| Formula | Symmetry | System | Theory | Density of states within about 0.2 eV of the Fermi level [states/eV per atom] | Energy relative to the unstrained cell [meV/atom] | Mean in-plane stress, positive in tension [GPa] |
|---|---|---|---|---|---|---|
| Co3Si | P63/mmc | +1% biaxial strain in the (10-10) plane | HISS | 0.440 | 3.522 | 5.732 |